Au8Al (I4/mmm), (101) surface, 14.4 Å film | HSE06 (remark: doubtful: it includes the strain energy of another functional's geometry) | γ_surf 0.99 J m⁻²
La3AuAl3Si2 (P-62m), (10-10) surface, 6.2 Å film | HSE06 (remark: doubtful: it includes the strain energy of another functional's geometry) | γ_surf 0.97 J m⁻²